Calculations on the point defect Cu_Ag in AgRhF6 in R-3, no. 148 (sublattice concentration 1/4) with GGA-PBEsol yield a substitution energy of -0.8 eV.